Simulation summary

rhombohedral Ir(0001) slab (R-3m, no. 166), film 13.3 angstroms in thickness by PET-OMat-S (machine-learned potential) => surface energy per unit area 2.11 J/m^2
orthorhombic AuAl(100) slab (Pnma, no. 62), film 9.3 angstroms in thickness by SevenNet-0 (machine-learned potential) => surface energy per unit area 0.82 J/m^2